- MgRhPtSn in I-4m2: r²SCAN electronic density of states at the Fermi level N(EF) 0.26 per eV per atom
- C15H10ClNO in P-1: r²SCAN+rVV10 K/G 1.86, longitudinal acoustic velocity 3.91 km/s, transverse elastic wave velocity vt 2.18 km/s, mean sound speed 2.43 km/s, θ_Debye 336 K, minimum lattice thermal conductivity 0.99 W/(m·K)